Simulation summary

We ran r²SCAN on KMo₃S₃ [P6₃/m, No. 176] and found that its density is 4.68 g/cm³, its energy above competing phases is -85 meV/atom and its cohesive energy is 4.75 eV/atom.

We ran r²SCAN on VRe [Pm-3m] and found that its density is 14.28 g/cm³, its energy above competing phases is -77 meV/atom, its cohesive energy is 6.55 eV/atom and its states at Fermi level is 0.43 per eV per atom.

We ran r²SCAN on NaC₂N₃ [R32, No. 155] and found that its density is 1.95 g/cm³, its energy above competing phases is 58 meV/atom and its cohesive energy is 5.30 eV/atom.

We ran r2SCAN+U on CuMn₂F₆ [C2/m, No. 12] and found that its density is 4.35 g/cm³ and its energy above competing phases is 60 meV/atom.

We ran r2SCAN+rVV10 on Na2Cd(SO4)2·2H2O [P21/c] and found that its density is 3.23 g/cm³, its energy above competing phases is -5 meV/atom and its cohesive energy is 4.10 eV/atom.

When K₆Mn₉Te₄O₂₄ [P1̄, No. 2] is calculated with r2SCAN+U, the density is 4.24 g/cm³ and the energy above competing phases is 81 meV/atom.

Measurements on ZnS (F-43m) find a density of 4.087 g/cm³ (cubic (-43m), single crystal). When cubic ZnS is calculated with PBEsol, the density is 4.21 g/cm³.

We ran r2SCAN+rVV10 on Cs₃As [I4/mcm, No. 140] and found that its density is 4.45 g/cm³, its energy above competing phases is 161 meV/atom, its cohesive energy is 1.65 eV/atom and its states at Fermi level is 0.81 per eV per atom.

We ran r²SCAN on LiFeAs [I4̄m2, No. 119] and found that its density is 4.61 g/cm³, its energy above competing phases is 203 meV/atom and its cohesive energy is 3.33 eV/atom.

In experiments on NaH6AsO6 (orthorhombic, P212121), the density is 2.309 g/cm³. We ran r2SCAN+rVV10 on NaH₆AsO₆ [R3, No. 146] and found that its density is 2.95 g/cm³, its energy above competing phases is 16 meV/atom and its cohesive energy is 3.80 eV/atom.

When Th₂OCl [P3̄m1, No. 164] is calculated with r2SCAN+rVV10, the density is 9.31 g/cm³, the energy above competing phases is 281 meV/atom, the cohesive energy is 6.35 eV/atom and the states at Fermi level is 0.42 per eV per atom.

When Ba₃Gd₂Lu₂O₉ [R3, No. 146] is calculated with PBE, the density is 7.34 g/cm³, the energy above competing phases is 19 meV/atom and the cohesive energy is 6.22 eV/atom.

We ran PBE on HfPt₆Sn [Fm3̄m, No. 225] and found that its density is 18.36 g/cm³, its energy above competing phases is 29 meV/atom, its cohesive energy is 6.04 eV/atom and its states at Fermi level is 0.21 per eV per atom.

When W₅Os₃B₂C₅ [R3m, No. 160] is calculated with r²SCAN, the density is 16.29 g/cm³, the energy above competing phases is 81 meV/atom, the cohesive energy is 7.75 eV/atom and the states at Fermi level is 0.25 per eV per atom.

When ReCl4 [Fdd2] is calculated with r2SCAN+rVV10, the density is 4.80 g/cm³, the energy above competing phases is 44 meV/atom and the cohesive energy is 3.50 eV/atom.

We ran r²SCAN on Li₄InF₇ [F4̄3m, No. 216] and found that its density is 3.01 g/cm³, its energy above competing phases is 17 meV/atom and its cohesive energy is 4.28 eV/atom.